Calculated properties

DFT-r2SCAN run on ordered HfTa0.5Nb0.5Ge (space group P-4m2) finished: mass density = 11.78 g/cc, mean distance to the closest neighbouring atom = 2.745 Å, lattice parameter a = 3.827 Å, cell length c = 7.471 Å, mean bond length between the Hf site and its 5 nearest neighbours = 2.798 Å